ωB97M-V//ωB97X-D3(BJ) run on reaction of WBr4F with HF to form WBr3F2 and HBr in the gas phase finished: κ_Eck at 100 °C for the highest-lying TS = 1.3, κ_Eck at 200 °C for the highest-lying TS = 1.2, κ_Eck at 300 °C for the highest-lying TS = 1.1, κ_Eck at 400 °C for the highest-lying TS = 1.1
ωB97M-V//ωB97X-D3(BJ) run on the gas-phase oxidative addition IrCl3 + CH3CH2I → Ir(C2H5)Cl3I finished: singlet-path transmission coefficient κ (Eckart tunneling, highest TS, 100 °C) = 1, singlet-path transmission coefficient κ (Eckart tunneling, highest TS, 200 °C) = 1, singlet-path transmission coefficient κ (Eckart tunneling, highest TS, 300 °C) = 1, singlet-path transmission coefficient κ (Eckart tunneling, highest TS, 400 °C) = 1
ωB97M-V//ωB97X-D3(BJ) run on exchange reaction SnH3(CH3)(g) + BH3(g) → SnH4(g) + BH2CH3(g) finished: κ_Eck at 100 °C for the highest-lying TS = 1.1, κ_Eck at 200 °C for the highest-lying TS = 1, κ_Eck at 300 °C for the highest-lying TS = 1, κ_Eck at 400 °C for the highest-lying TS = 1
ωB97M-V//ωB97X-D3(BJ) run on gas-phase protolysis Si(CH3)3(N(CH3)2) + CH3C(O)OH → Si(CH3)3(OC(CH3)(O)) + HN(CH3)2 finished: κ_Eck at 100 °C for the highest-lying TS = 1, κ_Eck at 200 °C for the highest-lying TS = 1, κ_Eck at 300 °C for the highest-lying TS = 1, κ_Eck at 400 °C for the highest-lying TS = 1
ωB97M-V//ωB97X-D3(BJ) run on ligand exchange Ta(N(CH3)2)5 + SiH2Cl2 → TaH(N(CH3)2)4 + SiHCl2N(CH3)2 in the gas phase finished: κ_Eck at 100 °C for the highest-lying TS = 1, κ_Eck at 200 °C for the highest-lying TS = 1, κ_Eck at 300 °C for the highest-lying TS = 1, κ_Eck at 400 °C for the highest-lying TS = 1
ωB97M-V//ωB97X-D3(BJ) run on gas-phase reaction Al(CH3CH(CH3)O)(CH3)2 + Si(NH2)(OSiH3)3 → Al(CH3CH(CH3)O)(CH3)(NH2) + Si(CH3)(OSiH3)3, second reactant: a molecular model of an amino group on oxide; surface modeled: silicon oxynitride finished: κ_Eck at 100 °C for the highest-lying TS = 1, κ_Eck at 200 °C for the highest-lying TS = 1, κ_Eck at 300 °C for the highest-lying TS = 1, κ_Eck at 400 °C for the highest-lying TS = 1
ωB97M-V//ωB97X-D3(BJ) run on reaction of SiCl3F with HF to form SiCl2F2 and HCl in the gas phase finished: κ_Eck at 100 °C for the highest-lying TS = 1.1, κ_Eck at 200 °C for the highest-lying TS = 1, κ_Eck at 300 °C for the highest-lying TS = 1, κ_Eck at 400 °C for the highest-lying TS = 1
ωB97M-V//ωB97X-D3(BJ) run on reaction of Ta(CH3)Cl2F2 with HF to form TaCl2F3 and CH4 in the gas phase finished: κ_Eck at 100 °C for the highest-lying TS = 1.3, κ_Eck at 200 °C for the highest-lying TS = 1.2, κ_Eck at 300 °C for the highest-lying TS = 1.1, κ_Eck at 400 °C for the highest-lying TS = 1.1
ωB97M-V//ωB97X-D3(BJ) run on gas-phase oxidative addition of CH3OH at Ru(cod)(CO)2 to form RuH(CH3O)(cod)(CO)2, cod: 1,5-cyclooctadiene finished: κ_Eck at 100 °C for the highest-lying TS = 4, κ_Eck at 200 °C for the highest-lying TS = 2.2, κ_Eck at 300 °C for the highest-lying TS = 1.7, κ_Eck at 400 °C for the highest-lying TS = 1.5
ωB97M-V//ωB97X-D3(BJ) run on exchange reaction ScBr3(g) + SiH2I2(g) → ScBr2I(g) + SiH2BrI(g) finished: κ_Eck at 100 °C for the highest-lying TS = 1, κ_Eck at 200 °C for the highest-lying TS = 1, κ_Eck at 300 °C for the highest-lying TS = 1, κ_Eck at 400 °C for the highest-lying TS = 1
ωB97M-V//ωB97X-D3(BJ) run on bimolecular gas-phase addition step BCl3 + VOCl3 → V(BCl2O)Cl4 finished: κ_Eck at 100 °C for the highest-lying TS = 1, κ_Eck at 200 °C for the highest-lying TS = 1, κ_Eck at 300 °C for the highest-lying TS = 1, κ_Eck at 400 °C for the highest-lying TS = 1
ωB97M-V//ωB97X-D3(BJ) run on gas-phase reaction CoCp(CO) + Si(OOH)(OSiH3)3 → CoH(OOSi(OSiH3)3)Cp(CO), second reactant: a molecular model of a hydroperoxide; surface modeled: silica finished: singlet-path transmission coefficient κ (Eckart tunneling, highest TS, 100 °C) = 2.8, singlet-path transmission coefficient κ (Eckart tunneling, highest TS, 200 °C) = 1.8, singlet-path transmission coefficient κ (Eckart tunneling, highest TS, 300 °C) = 1.5, singlet-path transmission coefficient κ (Eckart tunneling, highest TS, 400 °C) = 1.3
ωB97M-V//ωB97X-D3(BJ) run on gas-phase silylation Cu(hfac)(cod) + SiH4 → Cu(SiH3)(cod) + Hhfac, Hhfac: hexafluoroacetylacetone (enol), cod: 1,5-cyclooctadiene, hfac: hexafluoroacetylacetonate finished: κ_Eck at 100 °C for the highest-lying TS = 1, κ_Eck at 200 °C for the highest-lying TS = 1, κ_Eck at 300 °C for the highest-lying TS = 1, κ_Eck at 400 °C for the highest-lying TS = 1
ωB97M-V//ωB97X-D3(BJ) run on exchange reaction SnHCl3(g) + BH3(g) → SnH2Cl2(g) + BH2Cl(g) finished: κ_Eck at 100 °C for the highest-lying TS = 1, κ_Eck at 200 °C for the highest-lying TS = 1, κ_Eck at 300 °C for the highest-lying TS = 1, κ_Eck at 400 °C for the highest-lying TS = 1
ωB97M-V//ωB97X-D3(BJ) (ωB97X-V for some structures) run on ligand-exchange reaction Ni(CH2CHCH2)2(g) + SiH3N(CH3)2(g) → Ni(CH2CHCH2)(N(CH3)2)(g) + SiH3CH2CHCH2(g) finished: κ_Eck at 100 °C for the highest-lying TS = 1, κ_Eck at 200 °C for the highest-lying TS = 1, κ_Eck at 300 °C for the highest-lying TS = 1, κ_Eck at 400 °C for the highest-lying TS = 1
ωB97M-V//ωB97X-D3(BJ) run on exchange reaction MoBr4(g) + BCl3(g) → MoBr3Cl(g) + BBrCl2(g) finished: κ_Eck at 100 °C for the highest-lying TS = 1, κ_Eck at 200 °C for the highest-lying TS = 1, κ_Eck at 300 °C for the highest-lying TS = 1, κ_Eck at 400 °C for the highest-lying TS = 1
ωB97M-V//ωB97X-D3(BJ) run on the gas-phase silylation Ti(CH3)Cl3 + Si2Cl6 → Ti(SiCl3)(CH3)Cl2 + SiCl4 finished: κ_Eck at 100 °C for the highest-lying TS = 1, κ_Eck at 200 °C for the highest-lying TS = 1, κ_Eck at 300 °C for the highest-lying TS = 1, κ_Eck at 400 °C for the highest-lying TS = 1
ωB97M-V//ωB97X-D3(BJ) run on gas-phase ligand exchange Ru(MeCp)2 + Al(CH3)3 → Ru(MeCp)(CH3) + Al(MeCp)(CH3)2 finished: κ_Eck at 100 °C for the highest-lying TS = 1, κ_Eck at 200 °C for the highest-lying TS = 1, κ_Eck at 300 °C for the highest-lying TS = 1, κ_Eck at 400 °C for the highest-lying TS = 1
ωB97M-V//ωB97X-D3(BJ) run on exchange reaction SiH3N(CH3)2(g) + SnCl4(g) → SiH2ClN(CH3)2(g) + SnHCl3(g) finished: κ_Eck at 100 °C for the highest-lying TS = 1, κ_Eck at 200 °C for the highest-lying TS = 1, κ_Eck at 300 °C for the highest-lying TS = 1, κ_Eck at 400 °C for the highest-lying TS = 1
ωB97M-V//ωB97X-D3(BJ) run on the gas-phase oxidative addition Ir(CH2CHCH2)(CO)3 + HI → IrH(CH2CHCH2)I(CO)3 finished: κ_Eck at 100 °C for the highest-lying TS = 1, κ_Eck at 200 °C for the highest-lying TS = 1, κ_Eck at 300 °C for the highest-lying TS = 1, κ_Eck at 400 °C for the highest-lying TS = 1